Simulation summary

Compound & Symmetry & System & Theory & Remark & Result \\
\hline
amorphous GaZnO_x (Ga/Zn = 1/1) & - & O atom (bonded to 1 Ga and 3 Zn; 3.09 Å from the defect) at an O vacancy holding one H (charge +1; as H on metal; the missing O was bonded to 2 Ga and 1 Zn; nearest metals Ga at 1.8 Å, Ga at 1.9 Å, Zn at 2.6 Å, Zn at 2.9 Å and Ga at 3.3 Å) & HSE06 on r2SCAN geometries & such values missed their lab check; a learned potential made the glass & ¹⁷O quadrupole coupling C_Q (eQV_zz/h) 2.13 MHz \\
Si–O bond cleavage in SiF$_3$-OSiH$_3$ (a cluster model of SiO$_2$) by F⁻ in aqueous solution & - & without additional explicit water molecules, etchant 1 mol L⁻¹, associative route & LC-ωPBE-D3(BJ)/SMD//B3LYP-D4 & this method missed its lab check; the change with temperature is unreliable; rough, as its top isn't a saddle; with so few waters the barrier may be far off & log10(k$_{Eyring}$/s⁻¹) per bond at 80 °C with 1 mol/L etchant -9.9 \\
a-InGaZnO (In:Ga:Zn = 3:2:1) & - & O atom (bonded to 2 In and 1 Ga; to 2 In and 2 Ga without the defect; 3.34 Å from the defect) at an O vacancy (charge +2; the missing O was bonded to 3 In; nearest metals In at 2.0 Å, In at 2.3 Å, In at 2.4 Å, Ga at 3.1 Å and Ga at 3.4 Å) & HSE06 on r2SCAN geometries & such values missed their lab check; a learned potential made the glass & ¹⁷O quadrupole coupling C_Q (eQV_zz/h) 3.56 MHz \\
Hf$_{0.5}$Zr$_{0.5}$O$_2$ in the tetragonal P42/nmc structure with S substituted on 1.56% of the anion sites & - & stress-free, Hf$_{16}$Zr$_{16}$O$_{63}$S SQS supercell, one configuration & PBEsol & the same calculation in r2SCAN+rVV10 missed its lab check; the tetragonal cell has distorted in this method & energy referenced to the polar Pca21 structure 54.2 meV per formula unit \\
perovskite BaZrO$_3$ supercell of 8 formula units with 1 Ba vacancy and 1 O vacancy & - & minimum-energy configuration among those tried, full stress relaxation, space group 38, pseudocubic axes a ≤ b ≤ c & PBEsol on r2SCAN+rVV10 geometries & not checked against measurements & ⟨Z*$_{aa}$⟩ of O -2.91 e; average Z*$_{bb}$(O) -2.91 e; mean Z*$_{cc}$(O) -2.78 e \\
monoclinic hafnium oxide & - & complex of a substitutional Zr impurity at the Hf site and a substitutional Nb impurity at the Hf site (ZrHf–NbHf), charge -1, spin 1, about C1 symmetry, nucleus: O with 1 Zr at 1.99 Å, 1 Hf at 2.07 Å and 1 Nb at 2.12 Å, 2.12 Å from the atom with the most spin & r2SCAN on HSE06 geometries & in a test radical the isotropic part was over 25% off the all-electron value & isotropic ¹⁷O hyperfine constant A$_{iso}$ -0.28 MHz; anisotropic ¹⁷O hyperfine coupling constant b (A∥ = a + 2b) -1.19 MHz \\
Ti at the Ir(111)/TiN(001) coincidence interface & - & 1 solute per 1.02 nm², 16:11 surface unit cell match, twist angle 4.3°, TiN strain 3.6% and 0.3% & PBEsol & the same calculation in r2SCAN missed its lab check; an idealized interface, with no sites tried inside the TiN & change in Griffith work of interfacial separation per solute atom (Rice-Wang, negative if embrittling), solute on the iridium fracture surface -0.07 eV \\
cubic scandium oxide & - & complex of an O vacancy and a substitutional Zr impurity at the Sc site (VO–ZrSc), charge +1, on the Sc site with 6 O at 2.08 to 2.16 Å, atom: O with 1 Zr at 2.09 Å and 3 Sc at 2.12 to 2.18 Å, 2.1 Å from the defect & PBEsol ΔSCF on r2SCAN geometries & such values missed their lab check & O 1s core-level shift relative to the perfect crystal 0.49 eV \\
CdTe (F-43m) with P on 3.12% of the Te sites (4.5×10²⁰ cm⁻³) & - & periodic array of neutral dopants, at the undoped r2SCAN+rVV10 lattice & r2SCAN & not checked against measurements & change in the hole Fermi energy due to spin-orbit coupling (measured down from the valence band edge, rigid-band undoped host, same hole count) 0.107 eV \\
Gd/F co-substituted rutile TiO$_2$ (1 Ti-site Gd and 1 O-site F per 16 f.u.) & - & most stable ordering identified (Cm), optimized at zero stress & HSE06 on r2SCAN+rVV10 geometries & not checked against measurements; the rutile cell can't hold a distortion that may lower it; 4f levels left out & calculated energy band gap 3.5 eV \\
zinc-blende Si$_{0.5}$Ge$_{0.5}$ & - & complex of a Si vacancy and a substitutional Sb impurity at the Si site (VSi–SbSi), atomically ordered alloy, net magnetization 0 μB/cell (q = +1), 1 μB/cell (q = 0) & DD-r2SCAN & the same atoms are lower as another defect; the spin is unsure & (+1/0) thermodynamic transition level above the valence band edge 0.22 eV; (+1/0) thermodynamic transition level below the conduction band edge 0.88 eV \\
4H-SiC & P63mc & Be on C's site, 4H polytype, charge +3, spin 1/2, on the quasi-cubic site of C, about C1 symmetry, nucleus: Si with 3 C at 1.84 to 1.93 Å and 1 Be at 2.37 Å, 3.15 Å from the atom with the most spin & HSE06 & the isotropic part lacks core polarization & ²⁹Si isotropic hf coupling (A$_{xx}$ + A$_{yy}$ + A$_{zz}$)/3 -47.7 MHz; ²⁹Si dipolar hyperfine coupling T (A∥ = a$_{iso}$ + 2T) -7.03 MHz \\